| formula | symmetry | system | functional | result |
|---|---|---|---|---|
| Sr3Nb2O8 | R-3m | - | DD-RSH-CAM | median optical excitation energy 11.46 eV |
| ScIrSn(10-10) surface | P-62m | 6.5 Å thick | HSE06 | computed band gap 0.00 eV |
| Ag12InSn2 | I4/m | - | r2SCAN | E_form 0.00 eV atom⁻¹ |
| Pd3Te2 | Cmcm | (110) surface, 11.1 Å film | HSE06 | WF 4.89 eV |